First-principles data

With r²SCAN on HSE06 geometries, we obtain for C replacing O in m-HfO2 (charge +3, spin 1/2, on the O site with 3 Hf at a mean 2.08 Å, about C1 symmetry, nucleus: Hf with 7 O at 2.07 to 2.20 Å, 2.91 Å from the atom with the most spin) (remark: the isotropic part lacks core polarization) an isotropic ¹⁷⁷Hf hyperfine coupling a of 14.9 MHz and an axial ¹⁷⁷Hf hyperfine coupling b (A∥ = a + 2b) of 1.66 MHz.